DFT results

compound & symmetry & case & functional & cell volume per atom [Å³ per atom] \\
\hline
ordered Ga$_{0.5}$Al$_{0.5}$N & P3m1 & ordered P3m1 structure with 38% unlike-atom pairs & PET-OMAD-S (machine-learned potential) & 10.9 \\
AlSiO$_3$ & P$\bar{3}$1m & (0001) plane strained biaxially by +1.5% & PBEsol & 11.1 \\
InNi$_8$Ca$_3$ & R3m & - & PBEsol & 14.3 \\
RbCuF6 & R-3m & - & PBEsol & 15.2 \\
Al$_4$Cu$_2$Fe & R3m & ordered R3m structure with 50% unlike-atom pairs & PET-OMat-S (machine-learned potential) & 14.0 \\
BiAgCa & P6$_3$mc & under 2 GPa pressure & r2SCAN+SOC & 25.6 \\
PdNbSi & Pnma & -1% [100] uniaxial strain & PBEsol & 14.8 \\
Ni$_3$PtSi$_2$ & P$\bar{6}$m2 & under 3 GPa pressure & SCAN & 11.5 \\
MgY2Ag & P4mm & - & PBEsol & 24.5 \\
Pt3AuZn4 & P4/mmm & +1% uniaxial strain along [100] & PBEsol & 14.4 \\
ordered Mg$_{0.8}$Zn$_{0.2}$Te & R$\bar{3}$m & - & PET-OMat-S (machine-learned potential) & 26.2 \\
Ge$_2$CdBr$_6$ & P$\bar{3}$1m & - & rev-vdW-DF2 & 29.4 \\
Al$_3$Ga$_2$PdZn$_3$ & P$\bar{6}$2m & - & PBEsol & 15.7 \\
barium hexafluorostannate (BaSnF6) & Fm-3m & -0.8% biaxial strain parallel to (111) & PBEsol & 23.4 \\
Lu$_2$Te$_3$ (lutetium(III) telluride) & R$\bar{3}$m & - & rev-vdW-DF2 & 34.7 \\
Co$_2$CuFeLa$_4$Ge$_8$ & Cm & (001) plane strained biaxially by -1.5% & PET-OMAD-S (machine-learned potential) & 18.6 \\